Task: estimate the DD-PBE0 on HSE06 geometries result for a substitutional Re impurity at the Zn site (ReZn) in wurtzite ZnO (charge +2, spin 3/2, about Cs symmetry, nucleus: Zn with 4 O at 1.94 to 1.99 Å, 3.55 Å from the atom with the most spin, mean of 2 alike).
Answer: ⁶⁷Zn electric quadrupole coupling e²qQ/h 13.6 MHz and integrated spin magnetization in the atom's Voronoi volume 0.015 electrons